{"formula": "CoMg3Y", "sg": "P2_1/m", "xc": "r²SCAN", "C46 [GPa]": 3.3}
{"formula": "AuZn2", "sg": "Cmcm", "xc": "r²SCAN", "C11 [GPa]": 192, "C12 [GPa]": 94.5, "C13 [GPa]": 111, "C22 [GPa]": 136, "C23 [GPa]": 90.8, "C33 [GPa]": 161}
{"formula": "VTaCu6Se8", "sg": "P-4m2", "xc": "r²SCAN", "C11 [GPa]": 69.7, "C12 [GPa]": 28.7, "C13 [GPa]": 18.2, "C33 [GPa]": 80.1, "C44 [GPa]": 20.3, "C66 [GPa]": 30.8}
{"formula": "Au2Y2Ca", "sg": "P4/mbm", "xc": "r²SCAN", "C11 [GPa]": 76.1, "C12 [GPa]": 71.2, "C13 [GPa]": 58.8, "C33 [GPa]": 86.4, "C44 [GPa]": 22.7, "C66 [GPa]": 9.9}
{"formula": "TiHf2Se4", "sg": "C2/m", "xc": "r²SCAN", "C11 [GPa]": 123, "C12 [GPa]": 36.9, "C13 [GPa]": 48.5, "C22 [GPa]": 126, "C23 [GPa]": 43.7, "C33 [GPa]": 136}
{"formula": "Ti2Ca2BaO7", "sg": "I4/mmm", "xc": "r²SCAN", "C11 [GPa]": 289, "C12 [GPa]": 88.0, "C13 [GPa]": 102, "C33 [GPa]": 281, "C44 [GPa]": 93.4, "C66 [GPa]": 103}
{"formula": "CsTl2F7", "sg": "Cmmm", "xc": "r²SCAN", "C44 [GPa]": 20.8, "C55 [GPa]": 12.2, "C66 [GPa]": 19.5}
{"formula": "CuCa2F6", "sg": "Cmce", "xc": "r²SCAN", "C44 [GPa]": 41.1, "C55 [GPa]": 35.5, "C66 [GPa]": 33.8}
{"formula": "GaSc5Te4", "sg": "I4/m", "xc": "r²SCAN", "C16 [GPa]": 10.6}
{"formula": "Al3Pt4Y2Ge", "sg": "P-4m2", "xc": "r²SCAN", "C11 [GPa]": 198, "C12 [GPa]": 99.7, "C13 [GPa]": 127, "C33 [GPa]": 198, "C44 [GPa]": 61.6, "C66 [GPa]": 42.9}
{"formula": "Er2BaS4", "sg": "Pnma", "xc": "r²SCAN", "C44 [GPa]": 43.0, "C55 [GPa]": 31.7, "C66 [GPa]": 36.5}
{"formula": "LaYRh4In2", "sg": "P-6m2", "xc": "r²SCAN", "C11 [GPa]": 171, "C12 [GPa]": 95.4, "C13 [GPa]": 85.1, "C33 [GPa]": 134, "C44 [GPa]": 29.6}